First-principles data

YPd5Sn in P4/mmm, Sc_{Y}, 25% Sc substitution by DFT-PBEsol => electronic density of states near the Fermi level (within about 0.4 eV) 0.238 states/eV per atom
Ca4AuSnN2(010) surface in Amm2, film thickness 5.2 Å by DFT-PBEsol => E_surf 1.13 J/m^2
Zr4BTe4(010) surface in C2/m, film thickness 3.7 Å by DFT (r2SCAN) => computed energy gap 0.00 eV
GaAl6N3P4 in R3m by DFT (r2SCAN) => cell length a 3.544 Å, unit-cell parameter c 61.78 Å
CmO2 in Fm-3m, Ta_{Cm}, on 1 of 8 sublattice sites by hybrid DFT (HSE06) (remark: doubtful) => electronic density of states near the Fermi level (within about 0.4 eV) 0.132 states/eV per atom, spin polarization near EF 100 %
YPd5Al in P4/mmm, Ag substituting for Pd (12-fold site), 1 in 20 by hybrid DFT (HSE06) => energy of substitution 0.72 eV
C14 TiCr2 in P63/mmc, (10-10) surface, 4.2 Å film by DFT (r2SCAN) => E_surf 3.07 J/m^2
MgZn3S3Te in Pm, V_{Zn}^0 (site 2 of 3), 32-atom simulation cell, with respect to the elemental phases by DFT-PBEsol => E_f 2.94 eV
Fr2HCl(11-20) surface in R-3m, film thickness 14.2 Å by GAM (remark: doubtful: it includes the strain energy of another functional's geometry) => E_surf 0.19 J/m^2
HfSeH2 in R-3m by r2SCAN+D3(BJ) => formation energy from the elements -0.87 eV per atom
Cd5HgTe6 in P1, V_{Te}^0 (site 1 of 6), 24-atom simulation cell, with respect to the elemental phases by PBEsol+D3 (remark: doubtful: it includes the strain energy of another functional's geometry) => E_f 2.81 eV
PdZn8 in I4/mmm by SevenNet-0 (machine-learned potential) => minimum optical phonon frequency ω_min at the Γ point (imaginary modes negative) 51.09 cm⁻¹
CaRh3O4 in Pm-3n by hybrid DFT (HSE06) => electronic density of states near the Fermi level (within about 0.4 eV) 0.420 states/eV per atom
Hf4GaC2Se in P-6m2, V_{C}^0, 32 atoms per supercell by hybrid DFT (HSE06) => electronic density of states near the Fermi level (within about 0.4 eV) 0.245 states/eV per atom
Ca4MgCdP2As2 in Cm by DFT (r2SCAN) => average distance d_avg from Mg to the 4 nearest atoms 2.628 Å, average distance d_avg from Cd to the 4 nearest atoms 2.682 Å
MgCd2Te3(110) surface in Cmc2_1, film thickness 9.0 Å by DFT-PBEsol => E_surf 0.27 J/m^2